Calculated properties

[DFT (PBE)] Zr2MgO5 (space group Cmcm), -1.5% biaxial strain in the (001) plane: electron effective mass = 1.31 electron masses
[r2SCAN meta-GGA] Zr2PbSrO6 (space group P4/mmm) (remark: doubtful): electron effective mass = 0.82 electron masses